DFT results

r2SCAN+U run on FePtSbO6 (space group P-31c, no. 163), (10-12) face, terminated by 2 O, with 2 O and PtSb beneath finished: surface energy γ = 1.2 J/m^2